optPBE-vdW run on La3Bi2Se, (10-10) surface slab, about 12 Å thick (on the ordered crystal's own axes), with As for the outermost Bi finished: WF = 3.33 eV
r²SCAN run on Hf2ZrNbN4 (space group P-6m2, No. 187), (11-20) surface plane, 7.7 Å film finished: theoretical band-gap energy = 0.00 eV
r²SCAN run on TiFe4Zn (space group F-43m, No. 216), substitutional gallium impurity at the zinc site (Ga_Zn), 1 in 4 (remark: doubtful) finished: average DOS within approximately ±0.4 eV of the Fermi level = 0.752 states/eV per atom, spin polarization near the Fermi level = -36.28 %, total magnetization of the cell = 28.73 μ_B, maximum spin magnetic moment on a single atom = 2.336 μ_B
HSE run on MgPd8 (space group I4/mmm, No. 139), (100) surface plane, 4.1 Å film finished: WF = 4.36 eV
GGA-PBEsol run on Ag8Au2Sn2BiSb3 (space group Fmm2, No. 42) finished: volume per atom = 20.1 Å3/atom
SOGGA run on Mg3RuPd2In3 (space group P-62m, No. 189) finished: E_form = -0.33 eV/atom
r2SCAN+rVV10 run on ScSbSe (space group P4/nmm, No. 129), (110) surface plane, 13.4 Å film (remark: doubtful) finished: surface energy σ = 0.63 J/m2
WC run on MgY5Sc4 (space group P4/mmm) finished: average DOS within approximately ±0.2 eV of the Fermi level = 1.599 states/eV per atom
optPBE-vdW run on hexagonal Ta2N (space group P-31m, No. 162), substitutional oxygen impurity at the nitrogen site (O_N) (site 2 of 2), 1 in 9 finished: average DOS within approximately ±0.4 eV of the Fermi level = 0.429 states/eV per atom
r²SCAN run on Ga3Al2PAs4 (space group Cm), (010) surface, 6.0 Å film finished: surface energy σ = 0.86 J/m2
MGGAC run on Hf2ZrTiN4 (space group P4/mmm) finished: average DOS within approximately ±0.4 eV of the Fermi level = 0.370 states/eV per atom
HSE06+D3 run on HfZr2S6 (space group P-31m, No. 162), 2D slab, 1 layer finished: mean NN distance = 2.541 Å, distance between the outermost atomic planes = 2.874 Å, a = 6.324 Å